Simulation summary

| crystal | case | functional | remark | C_Q (e²qQ/h) of ¹⁷O [MHz] |
|---|---|---|---|---|
| am-InGaZnO4 | O atom (bonded to 1 In, 2 Ga and 1 Zn; 3.65 Å from the defect) at an O vacancy holding two H (charge +2; as one H on metal and a hydroxyl; the missing O was bonded to 1 Ga and 3 Zn; nearest metals Zn at 1.8 Å, Zn at 1.9 Å, Zn at 2.7 Å, Ga at 3.1 Å and In at 3.4 Å) | HSE06 on r2SCAN geometries | such values missed their lab check; a learned potential made the glass | 3.18 |